DFT results

formula & space group & system & functional & remark & result \\
\hline
gas-phase reaction Zr(MeCp)2Me(OMe) + NH3 → Zr(MeCp)2Me(NH2) + MeOH & - & - & ωB97M-V & not checked against measurements; the saddle lies below the separated products; the barrier from the reactants' complex may be much higher & one-step activation enthalpy at 298 K relative to the separated reactants 63.5 kJ mol⁻¹; ΔG^‡ at 298 K, 1 bar for one step, referenced to isolated reactants 116 kJ mol⁻¹; ΔG^‡ at 500 K, 1 bar for one step, referenced to isolated reactants 151 kJ mol⁻¹; ΔG^‡ at 700 K, 1 bar for one step, referenced to isolated reactants 187 kJ mol⁻¹; ΔS‡ (298 K, 1 bar), one step, relative to separated reactants -175 J/(mol K) \\
a-Ta$_{2}$O$_{5}$ slab with 4.7 surface OH per nm² & - & reaction O-H* + Ru(tmm)(CO)3 → O-Ru(CO)3(tmm·H)* (Ru(tmm)(CO)3 = tricarbonyl(trimethylenemethane)ruthenium) at a full inhibitor layer of acetylacetone (enol) (bound by Hacac + OH* → C5H7O2* + H2O; 3.1 per nm²), in-plane cell area 1.27 nm², pressure of the gas 10 Pa & transition-state theory on optB88-vdW//r2SCAN+rVV10 & not checked against measurements; one patch of a glass that a learned potential made; the slab has a lower form; with estimated vibrations & activation energy of the reaction from the adsorbed state, from the local Arrhenius slope at 250 °C 1.76 eV; common logarithm of the forward reaction rate coefficient (per second, from the adsorbed state) at 250 °C -4.0; log10 of the backward rate constant (s⁻¹) at 250 °C 3.9; lg(r$_{f}$ / s⁻¹) per site, reverse reaction excluded, T = 250 °C -9.9 \\
silicon-doped HfO$_{2}$ in the non-polar orthorhombic Pbcn structure, with Si on 6.25% of cation sites and uncompensated V_O on 1.56% of O sites & - & fully relaxed Hf$_{30}$Si$_{2}$O$_{63}$ supercell, one special quasi-random structure & r2SCAN+rVV10 & not checked against measurements & ΔE relative to the polar Pca2_1 phase 48.8 meV per formula unit \\
model native oxide of Cu: Cu$_{2}$O(100), bridging OH coverage 5.6 per nm² & - & reaction O-H* + Hf(OiPr)4 → O-Hf(OiPr)3* + iPrOH (Hf(OiPr)4 = tetraisopropoxohafnium), cell footprint 1.43 nm² & r2SCAN+rVV10 & crowded by its periodic images & d$_{TS}$(H–O) of the bond formed in the reaction 1.21 angstrom; d$_{TS}$(Hf–O) of the bond formed in the reaction 2.20 angstrom; d$_{TS}$(O–H) of the bond cleaved in the reaction 1.21 angstrom; d$_{TS}$(Hf–O) of the bond cleaved in the reaction 2.12 angstrom; lower bound on the imaginary frequency of the transition state 869 1/cm; zero-point energy correction to the transition-state energy relative to the separated reactants -0.05 eV \\
α-cristobalite SiO$_{2}$(101) slab terminated by 2.4 Me3SiO and 2.4 OH groups per nm² of surface & - & C atom (in CO2; bonded to 2 O, and to C of the surface) of reacted CO2 (turned into C2H3O2 (with CH3 from the slab, on Si)), coverage = 0.61/nm2 & HSE06 ΔSCF on r2SCAN+rVV10 geometries & not checked against measurements; one of several forms of this termination; other products may be lower; less sure, as electrons probably drifted into a level that the hole pulls down & C 1s CLS relative to C coordinated to 2 O in an isolated CO$_{2}$ molecule -3.57 eV \\
amorphous oxide with a metal composition of In:Ga:Zn = 2:1:1 & - & Ga atom (bonded to 4 O; 3.97 Å from the defect) at an O vacancy holding one H (charge +1; as H on metal; the missing O was bonded to 2 In and 1 Ga; nearest metals In at 2.1 Å, In at 2.1 Å, Ga at 2.8 Å, Zn at 3.7 Å and Ga at 3.9 Å) & HSE06 on r2SCAN geometries & such values missed their lab check; a learned potential made the glass; includes a lasting rearrangement of the glass & ⁷¹Ga quadrupole coupling constant (C_Q) 26.9 MHz \\
clean (100) surface of TiN & - & Si atom (in C3H7Cl2Si; bonded to C and 2 Cl, and to Ti of the surface) of reacted Si(nPr)Cl3 (split into C3H7Cl2Si (on Ti) and Cl (on Ti)), coverage = 0.86/nm2 & r2SCAN ΔSCF on r2SCAN+rVV10 geometries & not checked against measurements; other products may be lower & core-level Si 2p3/2 binding-energy shift (relative to Si bonded to C and 3 Cl in gaseous Si(nPr)Cl3, after adding the adsorbate-free surface's work function) -5.05 eV; initial-state part of the Si 2p3/2 shift (relative to Si bonded to C and 3 Cl in gaseous Si(nPr)Cl3, after adding the adsorbate-free surface's work function) -2.67 eV; final-state (screening) part of the Si 2p3/2 shift (relative to Si bonded to C and 3 Cl in gaseous Si(nPr)Cl3, after adding the adsorbate-free surface's work function) -2.38 eV \\
Al & Fm$\bar{3}$m & freestanding [100]-oriented nanowire, 2.35 nm in diameter,, periodic cell containing 109 atoms & PBEsol on rescaled r2SCAN geometries & this method missed its lab check on elements' work functions & workfunction ϕ 4.24 eV \\
cobalt at the coincidence-lattice interface of ruthenium (0001) with the nitrogen-terminated (111) face of TiN & - & area per solute 1.01 nm², supercell with 16:13 surface cells, rotation angle 13.9°, in-plane strains in TiN of 0.3% and 0.3% & DFT (PBEsol) & the same calculation in r2SCAN missed its lab check; an idealized interface, with no sites tried inside the TiN & Rice-Wang embrittlement energy per solute atom, signed negative for embrittlers and positive for cohesion enhancers, solute ending up on the Ru fracture surface 0.07 eV \\
oxygen vacancy in amorphous In–Zn–O (In:Zn = 2:1) & - & sample-averaged, E$_{F}$ = CBM, ½O$_{2}$ reference & hybrid DFT (HSE06) & a learned potential made the glass; not checked against measurements & formation energy of the most stable site plus percolation barrier for migration, charge +2 2.37 eV \\
O vacancy holding two H in amorphous In-Ga-Zn oxide (In:Ga:Zn = 2:3:1) & - & average over sites & HISS & a learned potential made the glass; not checked against measurements; in r2SCAN it would probably ionise first at some sites & lowest saddle-point energy relative to the initial site for one H hop between metals, q = 0 1.16 eV \\
amorphous Si3N4 with 4.3 NH2 and 4.3 NH per nm² & - & reaction [C2F3O2]* + MoCl5 → Cl* + [C2F3O2]MoCl4 at a full inhibitor layer of CF3COOH (bound by CF3COOH + NH2* → C2O2F3* + NH3; 3.4 per nm²), less one molecule per cell,, 1.16 nm² cell, gas at 10 Pa & transition-state theory on optB88-vdW//r2SCAN+rVV10 & not checked against measurements; its edge-sharing tetrahedra may be unusually reactive; one patch of a glass that a learned potential made; the slab has a lower form; with estimated vibrations & log10 of the site-normalized net reaction rate in s⁻¹ at 250 °C, with competing channels neglected -12.6; log10 of the site-normalized net reaction rate in s⁻¹ at 400 °C, with competing channels neglected -10.1; log10 of the site-normalized net reaction rate in s⁻¹ at 550 °C, with competing channels neglected -8.4 \\
scandium substituted on the hafnium site at the 180° domain wall on (100) in ferroelectric Pca2_1 HfO$_{2}$ & - & with the tetragonal pattern reversed and the polar layers in register, charge -1, defect at (0, 0, 0) of the non-polar parent's cell, one defect per 51 Å² of wall & r2SCAN+rVV10 & - & shortest bond distance around Sc at the energetically preferred domain-wall site 2.04 angstrom; Bader atomic charge of Sc in the minimum-energy configuration at the domain wall 2.12 e; min. Sc bond length (preferred domain) 2.05 angstrom; Bader charge on Sc in the energetically favoured domain 2.14 e \\
bare (010) surface of NiSi (space group Pnma, b < a and b < c) & - & surface Si atom (bonded to 4 Ni, and to C of the adsorbate; 0.1 Å above the adsorbate-free surface's top heavy atom) beside intact adsorbed CF, coverage = 0.89/nm2 & PBEsol ΔSCF on r2SCAN+rVV10 geometries & its lab check passed, but had no case like this; the thin slab distorts; the surface is metastable, as it has a lower form; a bond of the surface opens & E$_{B}$(Si 2p3/2) (E$_{F}$ = 0, calibrated to one experimental line) 99.39 eV; XPS chemical shift of Si 2p3/2 from the substrate component -0.38 eV \\
L12 Al$_{3}$Lu & - & - & DFT (PBEsol) & not checked against measurements & ρλ at constant λ 12.6 ×10⁻¹⁶ Ω m² \\
aqueous Si-Si bond oxidation reaction SiH$_{2}$(SiH$_{3}$)-SiH$_{3}$ + Cl$_{2}$ (cluster model of silicon) & - & oxidation in a single elementary step, 1 molar etchant, 3 more waters included explicitly & DLPNO-CCSD(T)/CBS//B3LYP-D4 plus ωB97M-V/SMD solvation & this method missed its lab check; the change with temperature is unreliable & lg(k/s⁻¹) per bond from Eyring theory at 80 °C and c(etchant) = 1 mol/L -3.8 \\
ZnMe2 adsorbed on amorphous HfO2 with 6.7 OH per nm² & - & intact molecule, surface coverage 0.84 nm^-2 & ωB97M-V//r2SCAN+rVV10 & not checked against measurements; one small patch, and a learned potential made the glass & E$_{ads}$ (negative for stable adsorption) -0.81 eV \\
clean (110) facet of Mo & - & reaction SiMe2(nOct)(NMe2) → SiMe2(nOct)* + NMe2* (SiMe2(nOct)(NMe2) = (dimethylamino)dimethyl(octyl)silane), cell footprint 1.54 nm² & r2SCAN+rVV10 & crowded by its periodic images & net Bader charge of the reacting Si atom at the TS 2.15 e; net Bader charge of the reacting N atom at the TS -1.27 e \\
InGaZnO$_{4}$ in the amorphous state & - & O atom (bonded to 1 In, 1 Ga and 2 Zn at 1.93 to 2.16 Å), quenched sample no. 6, free of defects & r2SCAN with semicore states & such values missed their lab check; a learned potential made the glass & ¹⁷O quadrupole coupling constant (C_Q) -1.08 MHz \\
NH-substituted 1T-HfS$_{2}$ single layer, NH on the S sublattice, free-standing & - & - & r2SCAN+rVV10 & such values missed their lab check & E(+2/0) - E$_{VBM}$ -0.73 eV; E$_{CBM}$ - E(+2/0) 2.36 eV; vacuum-aligned ε(+2/0) -7.44 eV \\
gaseous GeH(thf) & - & name: hydrido(tetrahydrofuran)germanium & ωB97M-V//ωB97X-D3(BJ) & not checked against measurements & adiabatic ionization energy 5.75 eV \\
W(CO)$_{6}$ adsorbed on the clean, buckled-dimer Si(100)-p(2×2) surface & - & intact molecule, surface coverage 0.85 nm^-2 & r2SCAN+rVV10 & at best metastable, as a reacted form is lower in r2SCAN+rVV10 & shortest adsorbate–surface C–Si distance 1.96 angstrom; shortest adsorbate–surface O–Si distance 1.83 angstrom; largest C-O bond length change, adsorbed minus free molecule 0.168 angstrom; largest W-C bond length change, adsorbed minus free molecule 0.107 angstrom \\
product complex of the gas-phase reaction RuCp2 + Si(OH)(NH2)3 → Ru(OSi(NH2)3)Cp + CpH & - & singlet; second reactant: a molecular model of a silanol on nitride; surface modeled: silicon nitride & ωB97X-D3(BJ) & - & H-C internuclear distance for the bond formed in going from reactants to products 1.10 angstrom; H-C Mayer bond order (bond formed by the reaction) 0.90 \\
Al$_{2}$SiO$_{5}$ in the amorphous state & - & reaction Al-O + H2O → Al-OH + H-O of one molecule with one Al-O bond, a single typical 1.8 Å bond between the attacked Al (bound to 4 O) and the leaving O (bound to 3 Al, angles to the bond 123° and 127°) & r2SCAN+rVV10 & not checked against measurements; a learned potential made the glass; other bonds change too; the search is unsure in glasses with a metal & encounter complex energy relative to the infinitely separated molecule and glass 0.67 eV \\